1. tetragonal TlAsGe$_{2}$N$_{4}$ (I-4, no. 82), P = 4 GPa: LDA (remark: doubtful: the average over energy may be far from the value at the Fermi level itself, and can even change the other way) density of states within about 0.2 eV of the Fermi level 0.675 states/eV per atom
2. hexagonal Ag$_{7}$Mg (P-6m2, no. 187): RPBE density of states within about 0.2 eV of the Fermi level 0.314 states/eV per atom
3. hexagonal Ni$_{3}$Cu$_{3}$Sn$_{2}$ (P-6m2, no. 187), +3% [11-20]/[1-100] shear strain: LDA density of states within about 0.2 eV of the Fermi level 0.513 states/eV per atom, energy relative to the unstrained cell 1.863 meV/atom, shear stress 1.548 GPa
4. orthorhombic TaMo (Cmmm, no. 65), (001) plane strained biaxially by +1.6%: r2SCAN density of states within about 0.2 eV of the Fermi level 0.712 states/eV per atom, mean Fermi velocity 6.630 10⁵ m/s
5. orthorhombic CrPbO$_{4}$ (Cmmm, no. 65): LAK density of states within about 0.2 eV of the Fermi level 0.335 states/eV per atom, spin polarisation near the Fermi level 100 %, largest spin moment on one atom 2.250 μB
6. hexagonal Ba$_{2}$Hf$_{2}$Se$_{3}$Te$_{3}$ (P-6m2, no. 187): r2SCAN density of states within about 0.2 eV of the Fermi level 0.177 states/eV per atom
7. Mg3Sn (Pm-3m): PBE density of states within about 0.2 eV of the Fermi level 0.407 states/eV per atom, mean Fermi velocity 9.648 10⁵ m/s, shear modulus (Hill average) 23.14 GPa, Young's modulus (Hill average) 58.86 GPa, elastic constant C11 77.42 GPa, elastic constant C12 25.70 GPa
8. B2 HfCo (Pm-3m): SCAN (remark: not the ground state; doubtful) density of states within about 0.2 eV of the Fermi level 0.384 states/eV per atom, spin polarisation near the Fermi level 49.92 %, largest spin moment on one atom 1.400 μB
9. trigonal SnSi$_{2}$ (P-3m1, no. 164), fixed GeSi$_{2}$ cell: PBEsol density of states within about 0.2 eV of the Fermi level 0.252 states/eV per atom
10. NbTaP2 (P-6m2): PW91 (remark: doubtful) density of states within about 0.2 eV of the Fermi level 0.180 states/eV per atom
11. rhombohedral SnGe (R-3m, no. 166), (0001) plane strained biaxially by +1%: revTPSS density of states within about 0.2 eV of the Fermi level 0.181 states/eV per atom, mean Fermi velocity 5.180 10⁵ m/s, energy relative to the unstrained cell 1.610 meV/atom, mean in-plane stress, positive in tension 0.870 GPa
12. trigonal Zn$_{3}$Se$_{2}$Te (P-3m1, no. 164): PBEsol density of states within about 0.2 eV of the Fermi level 0.270 states/eV per atom
13. WC-type molybdenum mononitride (P-6m2, no. 187): TPSS density of states within about 0.2 eV of the Fermi level 0.557 states/eV per atom, mean Fermi velocity 6.261 10⁵ m/s, energy relative to the P63mc structure 111.1 meV/atom
14. Ni4CuAl5 (P4/m): vdW-DF (remark: doubtful: the average over energy may be far from the value at the Fermi level itself, and can even change the other way) density of states within about 0.2 eV of the Fermi level 0.364 states/eV per atom
15. LuTaSe4 (P-4m2): PBEsol (remark: doubtful) density of states within about 0.2 eV of the Fermi level 0.165 states/eV per atom
16. hexagonal CoMn (P-6m2, no. 187): PBEsol density of states within about 0.2 eV of the Fermi level 1.289 states/eV per atom, mean Fermi velocity 3.176 10⁵ m/s
17. rhombohedral GeSn$_{3}$C$_{4}$ (R3m, no. 160): SCAN density of states within about 0.2 eV of the Fermi level 0.164 states/eV per atom
18. C15 CaAl$_{2}$: r2SCAN density of states within about 0.2 eV of the Fermi level 0.407 states/eV per atom
19. monoclinic PtNi$_{3}$SiGe$_{3}$ (Pm, no. 6), (001) biaxial strain, ε$_{∥}$ = -3%, ε$_{⊥}$ = 0: PBE density of states within about 0.2 eV of the Fermi level 0.295 states/eV per atom, energy relative to the unstrained cell 29.13 meV/atom, mean in-plane stress, positive in tension -11.77 GPa
20. Sc3IrC4 (Immm): r2SCAN density of states within about 0.2 eV of the Fermi level 0.277 states/eV per atom
21. TiTaN2 (P-6m2): SCAN density of states within about 0.2 eV of the Fermi level 0.423 states/eV per atom, mean Fermi velocity 3.966 10⁵ m/s
22. fluorite-type CoSi2 (Fm-3m), +1% uniaxial strain along [111]: r2SCAN density of states within about 0.2 eV of the Fermi level 0.324 states/eV per atom, mean Fermi velocity 7.786 10⁵ m/s, energy relative to the unstrained cell 0.780 meV/atom, uniaxial stress, positive in tension 2.198 GPa
23. tetragonal CuSn$_{3}$O$_{4}$ (P4mm, no. 99), (001) plane strained biaxially by +3%: r²SCAN+rVV10 density of states within about 0.2 eV of the Fermi level 0.222 states/eV per atom, energy relative to the unstrained cell 18.45 meV/atom, mean in-plane stress, positive in tension 5.937 GPa
24. orthorhombic Nb$_{3}$Mo$_{3}$PtAl (Pmm2, no. 25), -2% [100] uniaxial strain: PBE density of states within about 0.2 eV of the Fermi level 1.132 states/eV per atom
25. HfWCSi (R3m), +2% uniaxial strain along [1-100], other dimensions held: PBEsol density of states within about 0.2 eV of the Fermi level 0.370 states/eV per atom, mean Fermi velocity 3.839 10⁵ m/s, energy relative to the unstrained cell 5.000 meV/atom, uniaxial stress, positive in tension 5.661 GPa
26. MgLi2 (Fd-3m), -1% biaxial strain in the (001) plane: r2SCAN density of states within about 0.2 eV of the Fermi level 0.470 states/eV per atom, energy relative to the unstrained cell 0.457 meV/atom, mean in-plane stress, positive in tension -0.386 GPa
27. ZrMoN2 (P-6m2), +4.5% shear strain between [1-100] and [11-20]: PBEsol density of states within about 0.2 eV of the Fermi level 0.527 states/eV per atom, energy relative to the unstrained cell 9.858 meV/atom, shear stress 6.487 GPa
28. trigonal TiMoCN (P3m1, no. 156), +1% [1-100] uniaxial strain: AM05 density of states within about 0.2 eV of the Fermi level 0.360 states/eV per atom, energy relative to the unstrained cell 1.527 meV/atom, uniaxial stress, positive in tension 4.729 GPa
29. monoclinic Ti$_{2}$V$_{2}$Si$_{3}$Ge (Pm, no. 6): PBEsol density of states within about 0.2 eV of the Fermi level 0.718 states/eV per atom
30. Pb2Hf2P3Cl3 (P-6m2): PBE (remark: doubtful) density of states within about 0.2 eV of the Fermi level 0.532 states/eV per atom
31. tetragonal Ge$_{2}$Si (I4/mmm, no. 139): AM05 density of states within about 0.2 eV of the Fermi level 0.427 states/eV per atom, mean Fermi velocity 12.14 10⁵ m/s, energy relative to the C2/m structure 303.3 meV/atom
32. orthorhombic Fe$_{2}$Ru$_{3}$Ni$_{3}$ (Pmmm, no. 47), +1.2% [010] uniaxial strain: PBE density of states within about 0.2 eV of the Fermi level 1.098 states/eV per atom, spin polarisation near the Fermi level 1.79 %, largest spin moment on one atom 2.383 μB